Simulation summary

* Y4SiAsS2 (P2/m), Ge substituting for Si, 1 in 4: GGA-PBEsol substitution energy E_sub -0.3 eV
* BaLaCuO4 (I4mm), Cd substituting for Cu, 1 in 5: GGA-PBEsol substitution energy E_sub 0.3 eV
* ZrSn4S2Se8 (#156), Te(Se) defect (site 5 of 8), 1 out of 24: HSE06+D3(BJ) (remark: doubtful: it includes the strain energy of another functional's geometry) substitution energy E_sub 0.7 eV
* Si5GeSn4 (#119), Al(Si) defect (site 3 of 3), 1 out of 15: HSE (remark: doubtful: it includes the strain energy of another functional's geometry) substitution energy E_sub 0.3 eV
* In3N2P (#36), Ti(In) defect (site 3 of 3), 1 out of 12: GGA-PBEsol substitution energy E_sub -1.8 eV
* tetragonal KNbO3, Hf(Nb) defect, 1 out of 6: vdW-DF (remark: doubtful: it includes the strain energy of another functional's geometry) substitution energy E_sub -0.3 eV
* NbRu2RhAl2 intermetallic (#99), Ni(Ru) defect (8-fold site), 1 out of 8: r2SCAN+rVV10 substitution energy E_sub 0.2 eV
* Ag3Cu4 intermetallic (#146), Fe(Cu) defect (site 1 of 2), 1 out of 16: r²SCAN substitution energy E_sub 0.8 eV
* β-FeSi2, Pd(Si) defect (site 2 of 2), 1 out of 16: BEEF-vdW (remark: doubtful: it includes the strain energy of another functional's geometry) substitution energy E_sub 2.0 eV
* MgCu2V2O8 (C2/m), F substituting for O (next to 2 Cu and 1 V), 1 in 16: GGA-PBEsol (remark: not the ground state) substitution energy E_sub -0.7 eV
* palladium silver sulfide Pd2AgS3 (#164), Cl(S) defect, 1 out of 18: GGA-PBEsol substitution energy E_sub -0.3 eV
* vanadium nickel phosphide VNiP (#189), Cu(Ni) defect, 1 out of 9: MACE-MPA-0 (machine-learned potential) substitution energy E_sub 1.1 eV